Density: theory against experiment

hcp Gd (P63/mmc): calculated: r2SCAN meta-GGA 7.71 g/cm³; DFT (PBEsol) 8.335 g/cm³; DFT (PBE) 7.792 g/cm³; r²SCAN+rVV10 7.87 g/cm³ | lab: 7.87 g/cm³ (at STP); 7.895 g/cm³ (α, 293 K)
Th2Zn17-type Pr2Fe17 (R-3m): calculated: r2SCAN meta-GGA 7.54 g/cm³ | lab: 7.711 g/cm³ (Th2Zn17 type, X-ray density); 7.71 g/cm³ (Th2Zn17 type, X-ray density)
HgO (P3121): calculated: DFT (PBE) 9.723 g/cm³; HSE06 hybrid DFT 9.91 g/cm³ | lab: 11.14 g/cm³ (trigonal); 11000 kg/m³, or 11 g/cm³ (trigonal, P3(1,2)21)
orthorhombic GdMn2O5: calculated: r2SCAN meta-GGA 6.49 g/cm³; r²SCAN+U 6.43 g/cm³ | lab: 6.46 g/cm³ (X-ray)
paraelectric SbSI (Pnma): calculated: optB86b-vdW 5.02 g/cm³; rev-vdW-DF2 5.2 g/cm³; HSEsol 5.28 g/cm³; r²SCAN+D3(BJ) 5.159 g/cm³; r²SCAN+D4 5.08 g/cm³ | lab: 5.33 g/cm³ (308 K, X-ray)
spinel NiFe2O4 (Fd-3m): calculated: r²SCAN+U 5.17 g/cm³; r2SCAN meta-GGA 5.26 g/cm³ | lab: 5.164 g/cm³ (trevorite, observed specific gravity, natural mineral); 5.38 g/cm³ (theoretical (fully dense) density); 5.33 g/cm³ (inverse spinel, powder)
NASICON-type KSn2(PO4)3: calculated: r2SCAN meta-GGA 3.9 g/cm³ | lab: 3.9443 g/cm³ (NASICON type, single crystal, 298 K, X-ray density, single-crystal X-ray diffraction)
rock-salt SrTe (Fm-3m): calculated: r²SCAN+rVV10 4.83 g/cm³; HSE06 hybrid DFT 4.76 g/cm³; r2SCAN meta-GGA 4.74 g/cm³; DFT (PBE) 4.704 g/cm³; DFT (PBEsol) 4.941 g/cm³ | lab: 4.83 g/cm³ (rock-salt)
KIO3 (P1): calculated: r2SCAN meta-GGA 4.01 g/cm³ | lab: 3.89 g/cm³ (triclinic); 3930 kg/m³, or 3.93 g/cm³ (305 K); 3.9 g/cm³ (293 to 298 K)
RhI3 (C2/m): calculated: r²SCAN+rVV10 6.17 g/cm³; r²SCAN+D4 6.06 g/cm³ | lab: 6.4 g/cm³
Ti2Mo2AlC3 MAX phase: calculated: DFT (PBE) 6.23 g/cm³; r2SCAN meta-GGA 6.28 g/cm³ | lab: 6.15 g/cm³ (polycrystal, hot-pressed, 99% dense)
roubaultite (Cu2U3O8(CO3)2(OH)2·4H2O): calculated: r²SCAN+rVV10 4.84 g/cm³; r²SCAN+U+rVV10 4.85 g/cm³ | lab: 4.71 g/cm³ (roubaultite, calculated from X-ray cell)
KCeSiS4 (P21): calculated: r²SCAN+rVV10 3.16 g/cm³ | lab: 3.176 g/cm³ (monoclinic, single crystal, from X-ray cell)
NaInW2O8 (P2/c): calculated: PBE0 7.06 g/cm³; r2SCAN meta-GGA 7.1 g/cm³; HSE06 hybrid DFT 7.06 g/cm³; r²SCAN+rVV10 7.21 g/cm³ | lab: 7.14 g/cm³ (X-ray density, X-ray diffraction); 7.13 g/cm³
Ba3Ge2O4Te3 (R3m): calculated: HSEsol 5.45 g/cm³; r2SCAN meta-GGA 5.24 g/cm³; r²SCAN+rVV10 5.35 g/cm³ | lab: 5.366 g/cm³ (trigonal, calculated from lattice parameters, X-ray)
Ba2ZnGe2OS6 (P-421m): calculated: r²SCAN+rVV10 3.89 g/cm³; r2SCAN meta-GGA 3.82 g/cm³ | lab: 3.74 g/cm³ (tetragonal, experimental, direct measurement); 3.85 g/cm³ (tetragonal, calculated from lattice parameters, X-ray)